| Crystal | Space group | System | Theory | Remark | Result |
|---|---|---|---|---|---|
| Si(OH)3-SiH3 + H2O (F⁻-assisted aqueous Si–Si cleavage, Si cluster model) | - | plus 3 explicit H2O, etchant conc. 1 M, proceeding associatively | LC-ωPBE-D3(BJ)/SMD//B3LYP-D4 | this method missed its lab check | ΔG_PC relative to isolated reactants (T = 25 °C) -92.8 kJ/mol |
| reaction Rh(acac)(cod)* → Rh(CH3C(O)CHC(CH2)O)(cod)* + H* on Rh(111) precovered with 0.6 acac per nm² | - | 1.57 nm² cell, acac: acetylacetonate, cod: 1,5-cyclooctadiene | harmonic transition-state theory on r2SCAN+rVV10//rev-vdW-DF2 | the same calculation in rev-vdW-DF2 missed its lab check on clean surfaces' barriers; the slab's lower magnetic state isn't used; may be too fast, as any rise to the separated fragments isn't counted | log10(k_f/s⁻¹) at 200 °C 10.1; log10(k_f/s⁻¹) at 300 °C 10.6; log10(k_f/s⁻¹) at 400 °C 10.9 |
| WC | P-6m2 | freestanding [10-10]-oriented nanowire, 0.83 nm in diameter,, 26 atoms/cell, cell formula W13C13, 300 K, I ∥ wire axis | PBEsol + non-self-consistent spin-orbit coupling on rescaled r2SCAN geometries | not checked against measurements; the k-mesh may miscount a channel; run without spin, though it may be magnetic | ballistic conductance 2.27 G₀; specific ballistic conductance G_b/A 0.330 ×10¹⁵ S/m²; ballistic G/A as a fraction of the bulk value 1.11; σ/σ_bulk in the constant relaxation time approximation with τ = τ_bulk 0.287 |
| hydroxylated alpha-Al2O3 (0001) carrying 15.3 × 10¹⁴ bridging OH/cm² | - | band of the O-H stretch of hydrogen-bonded OH bonded to two Al (one mode per cell) at the reacting site before the step O-H* + O-HfCl3* → (O)2HfCl2* + HCl (earlier: HfCl4 binds at O-H and loses Cl as HCl), 1.4 nm² per periodic cell | rev-vdW-DF2 | such values missed their lab check in r2SCAN+rVV10 | harm. freq. 3447 cm⁻¹ |